r2SCAN meta-GGA gives B substituting for Se (site 1 of 2) in Sc8As3PSe4 [R-3m] (1 in 8) an electronic density of states near the Fermi level (within about 0.4 eV) of 0.308 states/eV per atom.
HSE06 hybrid DFT gives $\mathrm{Mo_{Ti}}^{0}$ (next to 4 Mo, 6 Si and 2 Ti) in Mo1 Si4 Ta1 Ti2 [Pmm2, #25] (32-atom supercell) an electronic density of states near the Fermi level (within about 0.4 eV) of 0.337 states/eV per atom.
rMS-RPBEl predicts that Hf1 Se4 Sn1 [P-1, #2] has an electronic density of states near the Fermi level (within about 0.4 eV) of 0.275 states/eV per atom.
AM05 gives $\mathrm{Fe_{Au}}^{0}$ in Au1 Fe2 Hf5 [I4/mcm, #140] (32-atom supercell) an electronic density of states near the Fermi level (within about 0.4 eV) of 0.951 states/eV per atom.
MS0 gives $\mathrm{V_{Ba}}^{0}$ (12-fold site) in Ba3 Fe2 La1 O9 [P-3m1, #164] (30-atom supercell) an electronic density of states near the Fermi level (within about 0.4 eV) of 0.215 states/eV per atom, a spin polarization near E$_F$ of -84.25 %, a net magnetic moment of the simulation cell (spin only) of 12 μ_B and a largest local magnetic moment (spin contribution) of 2.307 μ_B.
BEEF-vdW predicts that InGa5Sb3Bi2As [Pmm2] has an electronic density of states near the Fermi level (within about 0.4 eV) of 0.072 states/eV per atom.
r2SCAN+SOC gives $\mathrm{V_{Rh}}^{0}$ in Co2 Nb1 Rh1 [P4/mmm, #123] (32-atom supercell) an electronic density of states near the Fermi level (within about 0.4 eV) of 0.860 states/eV per atom.
r2SCAN+D3(BJ)-ATM predicts that Ti3C2Si [P63/mmc] has an electronic density of states near the Fermi level (within about 0.4 eV) of 0.294 states/eV per atom.
DFT (PBEsol) gives $\mathrm{V_{Mg}}^{0}$ (8-fold site) in Au1 Mg4 Sc5 [P4/mmm, #123] (40-atom supercell) an electronic density of states near the Fermi level (within about 0.4 eV) of 1.124 states/eV per atom.
r2SCAN meta-GGA predicts that $\mathrm{Pb_{Ge}}$ in As2 Ge1 La4 [I-42d, #122] (site fraction 1/4) has an electronic density of states near the Fermi level (within about 0.4 eV) of 0.769 states/eV per atom.
HSE06 hybrid DFT gives $\mathrm{Bi_{Sn}}$ in Ag1 Ru1 Sn4 [Fmmm, #69] (site fraction 1/16) an electronic density of states near the Fermi level (within about 0.4 eV) of 0.265 states/eV per atom.
r2SCAN meta-GGA gives $\mathrm{V_{Sb}}^{0}$ (next to 4 In) in Ga1 In3 P1 Sb3 [R3m, #160] (32-atom supercell) an electronic density of states near the Fermi level (within about 0.4 eV) of 0.137 states/eV per atom.
r2SCAN meta-GGA predicts that $\mathrm{V_{Pd}}^{0}$ (site 4 of 4) in Pd9 Ti1 Y2 [P4/mmm, #123] (24-atom supercell) has an electronic density of states near the Fermi level (within about 0.4 eV) of 0.339 states/eV per atom.
MS1 gives Nb1 Ru6 Ti1 [P4/mmm, #123] an electronic density of states near the Fermi level (within about 0.4 eV) of 1.141 states/eV per atom.
DFT (PBEsol) predicts that a neutral Ti vacancy (4-fold site) in Ti4ZnN2 [Cmcm] (42-atom cell) has an electronic density of states near the Fermi level (within about 0.4 eV) of 0.530 states/eV per atom.
BEEF-vdW gives $\mathrm{Al_{Cu}}^{0}$ in Al6 Cu3 Sr2 [P31m, #157] (33-atom supercell) an electronic density of states near the Fermi level (within about 0.4 eV) of 0.436 states/eV per atom.